[AgBr(H2O)2] in water, distorted T-shaped, singlet / ωB97M-V/SMD//B3LYP-D4 with no outer waters / silver–bromine Wiberg bond order (WBO): 0.39 / lowest Ag–OH2 Wiberg bond index: 0.06 / largest Wiberg index between silver and any aqua ligand: 0.13
transformation of surface-bound Ta(NH)I3 into surface-bound Ta(HI)NI2 on the nitrogen-terminated (10-11) face of epsilon-TaN / rev-vdW-DF2 (remark: this method missed its lab check; a pose with a barely broken bond is lower; the path's real top is probably higher; only an estimate, as no saddle converged) / Ea from the adsorbed reactant: 0.71 eV
ordered AlSb0.5As0.5 [P-4m2, no. 115], Ge on the Sb site (Ge_Sb), ordered alloy / HSE06 hybrid DFT (remark: not converged with the cell's size; not checked against measurements) / ZPL energy for electron capture by the 0 charge state: 1.12 eV / reorganisation energy λ for electron capture by a centre of charge 0: 0.26 eV / mean phonon energy of the q → q − 1 electron-capture transition with q = 0: 37 meV / lower limit of the Huang-Rhys parameter for electron capture at q = 0: 7.2 / classical ΔEb for nonradiative electron capture at charge 0: 0.69 eV / peak photon energy emitted if electron capture by the 0 charge state is radiative: 0.85 eV
monoclinic ZrO2 [P21/c], Ge on Zr's site next to Ti on Zr's site, charge +1, spin 1/2, about C1 symmetry, nucleus: Ge with 5 O at 1.86 to 1.97 Å, part of the defect, 2.82 Å from the atom with the most spin / HSE06 hybrid DFT (remark: a lower, rearranged state exists; the isotropic part lacks core polarization) / isotropic hyperfine coupling A_iso of the ⁷³Ge nucleus: 4.34 MHz / ⁷³Ge anisotropic hf coupling A_aniso (A∥ = A_iso + 2A_aniso): 0.15 MHz